Simulation summary

ordered CsBr0.25Cl0.75 [Im-3m] | PET-OMat-S (machine-learned potential) | shear modulus (VRH average) 7.20 GPa | isotropic Young's modulus in the Voigt–Reuss–Hill (VRH) scheme 18.43 GPa | largest normal-mode wavenumber at the simulation cell's Brillouin-zone center 95.08 cm^-1 | mixing enthalpy with respect to Pm-3m CsCl and Pm-3m CsBr 5.384 meV per atom | VRH Poisson's ratio 0.280 | speed of sound (longitudinal, polycrystalline) 2.473 km s⁻¹
Hg2Mg2Se2TeS [Pm] | PET-OMat-S (machine-learned potential) | shear modulus (VRH average) 14.31 GPa | isotropic Young's modulus in the Voigt–Reuss–Hill (VRH) scheme 38.51 GPa | largest normal-mode wavenumber at the simulation cell's Brillouin-zone center 285.2 cm^-1
TaAgCu2Se4 [P-42m] | PET-OMat-S (machine-learned potential) | shear modulus (VRH average) 15.92 GPa | isotropic Young's modulus in the Voigt–Reuss–Hill (VRH) scheme 40.52 GPa | largest normal-mode wavenumber at the simulation cell's Brillouin-zone center 259.5 cm^-1
Fe5PtNi4 [Pmmm] | MACE-MPA-0 (machine-learned potential) | shear modulus (VRH average) 83.08 GPa | isotropic Young's modulus in the Voigt–Reuss–Hill (VRH) scheme 216.6 GPa | VRH Poisson's ratio 0.304 | speed of sound (longitudinal, polycrystalline) 5.482 km s⁻¹ | S-wave velocity of the polycrystalline material 2.910 km s⁻¹ | Debye temperature derived from elastic moduli 422.9 K
AlGaO3 [R3c] | MACE-MPA-0 (machine-learned potential) | shear modulus (VRH average) 116.4 GPa | isotropic Young's modulus in the Voigt–Reuss–Hill (VRH) scheme 296.7 GPa | single-crystal elastic constant C11 408.0 GPa | single-crystal elastic constant C12 165.6 GPa | single-crystal elastic constant C13 119.5 GPa | single-crystal elastic constant C33 360.5 GPa
InScGe2O7 [C2] | MACE-MPA-0 (machine-learned potential) (remark: doubtful: the cell is unstable against strain in DFT) | shear modulus (VRH average) 50.06 GPa | isotropic Young's modulus in the Voigt–Reuss–Hill (VRH) scheme 133.6 GPa
Ca3SiO [Pm-3m] | DFT-PBEsol (remark: doubtful) | shear modulus (VRH average) 55.54 GPa | isotropic Young's modulus in the Voigt–Reuss–Hill (VRH) scheme 130.9 GPa | single-crystal elastic constant C11 141.1 GPa | single-crystal elastic constant C12 31.42 GPa | single-crystal elastic constant C44 56.02 GPa | VRH Poisson's ratio 0.179
Ga3AlIn2Sb6 [Cm] | MACE-MPA-0 (machine-learned potential) | shear modulus (VRH average) 15.42 GPa | isotropic Young's modulus in the Voigt–Reuss–Hill (VRH) scheme 40.77 GPa | largest normal-mode wavenumber at the simulation cell's Brillouin-zone center 193.4 cm^-1 | VRH Poisson's ratio 0.322 | speed of sound (longitudinal, polycrystalline) 3.016 km s⁻¹ | S-wave velocity of the polycrystalline material 1.546 km s⁻¹
InAlSc2N4 [Cm] | PET-OMat-S (machine-learned potential) | shear modulus (VRH average) 119.2 GPa | isotropic Young's modulus in the Voigt–Reuss–Hill (VRH) scheme 296.2 GPa | largest normal-mode wavenumber at the simulation cell's Brillouin-zone center 626.5 cm^-1 | mixing enthalpy with respect to C2/m Sc3InN4 and C2/m Al3InN4 44.70 meV per atom | VRH Poisson's ratio 0.243 | speed of sound (longitudinal, polycrystalline) 8.098 km s⁻¹
Zn2Ga2InAlO8 [C2/m] | PBE+U | shear modulus (VRH average) 76.31 GPa | isotropic Young's modulus in the Voigt–Reuss–Hill (VRH) scheme 197.4 GPa | largest normal-mode wavenumber at the simulation cell's Brillouin-zone center 646.9 cm^-1 | mixing enthalpy with respect to Imma InGaZnO4 and Imma AlGaZnO4 15.51 meV per atom | VRH Poisson's ratio 0.294 | speed of sound (longitudinal, polycrystalline) 6.743 km s⁻¹
CrMo3N4 [P-3m1] | PET-OMat-S (machine-learned potential) | shear modulus (VRH average) 192.7 GPa | isotropic Young's modulus in the Voigt–Reuss–Hill (VRH) scheme 480.6 GPa | single-crystal elastic constant C11 527.3 GPa | single-crystal elastic constant C12 182.5 GPa | single-crystal elastic constant C13 193.2 GPa | single-crystal elastic constant C33 682.2 GPa
NbTa2Si6 [C222] | PET-MAD-S 1.6 (machine-learned potential) | shear modulus (VRH average) 139.8 GPa | isotropic Young's modulus in the Voigt–Reuss–Hill (VRH) scheme 326.3 GPa
Mg5ZnGaAl3O12 [Cm] | MACE-MPA-0 (machine-learned potential) | shear modulus (VRH average) 47.18 GPa | isotropic Young's modulus in the Voigt–Reuss–Hill (VRH) scheme 128.3 GPa | largest normal-mode wavenumber at the simulation cell's Brillouin-zone center 733.3 cm^-1 | mixing enthalpy with respect to Cm Zn6GaAl3O12 and Cm Mg6GaAl3O12 -4.662 meV per atom | VRH Poisson's ratio 0.359 | speed of sound (longitudinal, polycrystalline) 7.704 km s⁻¹
InCuSSe [R3m] | PET-MAD-S 1.6 (machine-learned potential) | shear modulus (VRH average) 19.81 GPa | isotropic Young's modulus in the Voigt–Reuss–Hill (VRH) scheme 53.17 GPa | single-crystal elastic constant C11 103.7 GPa | single-crystal elastic constant C12 46.21 GPa | single-crystal elastic constant C13 27.61 GPa | single-crystal elastic constant C33 97.18 GPa
InScY2N4 [Cm] | MACE-MPA-0 (machine-learned potential) | shear modulus (VRH average) 99.74 GPa | isotropic Young's modulus in the Voigt–Reuss–Hill (VRH) scheme 246.3 GPa
Ta4ZrC5 [Immm] | PET-OMAD-S (machine-learned potential) | shear modulus (VRH average) 155.5 GPa | isotropic Young's modulus in the Voigt–Reuss–Hill (VRH) scheme 395.3 GPa; vs experiment: Ta4ZrC5 (Fm-3m): shear modulus = 178 GPa (298 K, about 91% dense), Young's modulus = 406.4 GPa (298 K, about 91% dense)